Calculated properties

[MACE-MPA-0 (machine-learned potential)] Nb2Au [P4/nmm]: volume per atom = 18 Å^3/atom
[BEEF-vdW] Pt3Ba [C2/m, No. 12], V_Pt^× (site 3 of 3), 36-site supercell, μ_Pt at the Pt-rich limit (remark: doubtful: it includes the strain energy of another functional's geometry): ΔE_f = 1.4 eV
[r²SCAN] RuTaSr2O6 [Fm-3m, No. 225]: electronic DOS in a window of about ±0.4 eV centered on the Fermi energy = 0.286 states/eV per atom, spin polarisation near the Fermi level = -81.22 %, largest on-site spin moment = 0.779 Bohr magnetons
[optB86b-vdW] Sr2Rh4BiSb3 [C222]: electronic DOS in a window of about ±0.4 eV centered on the Fermi energy = 0.664 states/eV per atom